First-principles data

Formula	Case	Theory	Remark	Activation barrier from the adsorbed reactant [eV]
dissociation of adsorbed H$_2$O to adsorbed OH and H on Mo(110) with 2.3 preadsorbed acetylacetonate ligands per nm²	1.75 nm² cell, acac: acetylacetonate	RPBE//rev-vdW-DF2	the layer has a lower arrangement that the search missed; the barrier may be too high, as the path starts above the reactants' lowest state	0.91